Computed values

SevenNet-l3i5+D3(BJ) (machine-learned potential) run on monoclinic AuAsS₂ [Pm], fixed AuPS₂ cell (remark: doubtful: it relaxed to a cell whose proportions differ from the given one's by over 8%) finished: lowest optical phonon frequency at Γ (imaginary shown as negative) = 58.38 cm^-1
DFT-HSE06 run on trigonal Zn₂HgMgTe₄ [P3m1], -2% biaxial strain parallel to (0001) finished: relative change in the (0001) interplanar spacing = 1.284 %
DFT-PBEsol run on tetragonal Pt₄Mn [I4/m] (remark: not the ground state) finished: total magnetic moment per atom = 0.8 Bohr magnetons per atom
DFT-HSE06 run on L12 Mn3Ge [Pm-3m], +2.4% uniaxial strain along [001] (remark: doubtful) finished: cell volume per atom = 17 A^3/atom
DFT-HSE06 run on TaZr2CN2 [I4mm] finished: calculated E_g = 0.0 eV
DFT (LDA) run on monoclinic InGaMgSe₂Te₂ [C2] finished: formation enthalpy = -0.6 eV per atom
PET-OMat-S (machine-learned potential) run on In4NSb3 [Pmm2] finished: cell volume per atom = 30 A^3/atom
DFT-HSE06 run on tetragonal ZnPd₃Fe₂ [P4/mmm] (remark: without LO-TO splitting) finished: ω_max(Γ) = 225 cm^-1
DFT (LDA) run on monoclinic Al₂AgS₃I [Cm] (remark: doubtful: it includes the strain energy of another functional's geometry) finished: formation enthalpy = -0.9 eV per atom
DFT-PBEsol run on triclinic AuCaF₅ [P1̄] finished: cell volume per atom = 17 A^3/atom
DFT-HSE06 run on orthorhombic Pt₃TiSc₂ [Immm] finished: lowest optical phonon frequency at Γ (imaginary shown as negative) = 76.41 cm^-1
G0W0+BSE run on Ruddlesden–Popper Sr3Ti2O7 [I4/mmm] finished: binding energy E_b of the lowest-energy direct exciton = 0.488 eV, E_X (lowest bright state) = 3.571 eV, n_BSE(589 nm) = 2.242
DFT (LDA) run on cubic Zn₂PtZr [F4̄3m] finished: density of states N(E) averaged over approximately E_F ± 0.2 eV = 0.397 states/eV per atom, mean Fermi speed = 3.502 10⁵ m/s
DFT-r2SCAN run on hexagonal AsTeF [P6₃mc] (remark: doubtful) finished: average electron effective mass = 0.28 m_0
DFT-PBEsol run on cubic RhMnTiGe [F4̄3m], -1.6% biaxial strain parallel to (001) finished: lowest optical phonon frequency at Γ (imaginary shown as negative) = 216.9 cm^-1
r2SCAN+D3(BJ) run on Sb2S2Te [R-3m], +1.5% biaxial strain in the (0001) plane finished: cell volume per atom = 27 A^3/atom
DFT-r2SCAN run on Rh3AuAl4 [P4/mmm] finished: formation enthalpy = -0.9 eV per atom
DFT (LDA) run on InGaS2 [R3m], -2% biaxial strain in the (0001) plane finished: calculated E_g = 1.4 eV
DFT-r2SCAN run on hexagonal RhMoP [P6̄2m] finished: formation enthalpy = -0.6 eV per atom
DFT-PBEsol run on monoclinic ReW₂TaP₄ [C2] finished: cell volume per atom = 14 A^3/atom
LAK run on cubic PbPd₂Mn [Fm3̄m] finished: density of states N(E) averaged over approximately E_F ± 0.2 eV = 0.418 states/eV per atom, mean Fermi speed = 7.375 10⁵ m/s, degree of spin polarisation around E_F = -8.26 %, highest spin moment of any atom = 4.321 μ_B
HSEsol run on tetragonal CoFeCaSi₂ [I4̄m2] finished: density of states N(E) averaged over approximately E_F ± 0.4 eV = 0.341 states/eV per atom, maximum zone-centre phonon frequency ω_max of the modelled cell = 448.3 cm^-1, excess enthalpy over a mechanical mixture of I4/mmm CaFe₂Si₂ and I4/mmm CaCo₂Si₂ = 140.5 meV per atom
DFT-HSE06 run on monoclinic Pb₄MgSe₅ [C2/m] finished: calculated E_g = 1.0 eV
DFT-PBEsol run on orthorhombic Al₃La₂Si [Pmm2] finished: lowest optical phonon frequency at Γ (imaginary shown as negative) = 105.4 cm^-1, total EPC strength λ = 0.341, electron MFP at 300 K = 6.173 nm